Calculated properties

Compound; Theory; Result
alpha-V3S; r²SCAN; energy of formation -0.62 eV per atom
alpha-V2Zn2O7; Boltzmann equation in the hybrid HSE06; "share of the lattice thermal conductivity that is tunnelling between modes at 300 K by the Boltzmann equation in HSE06 19.00 %; ratio of the best direction's lattice thermal conductivity to the worst's at 300 K by the Boltzmann equation in HSE06 1.37; lattice thermal conductivity in its worst direction at 300 K by the Boltzmann equation in HSE06 2.41 W/(m K); mean width of the phonons, as a share of their frequency, at 300 K by the Boltzmann equation in HSE06 3.80 %; mean lattice thermal conductivity in HSE06 at 300 K 2.84 W/(m K)"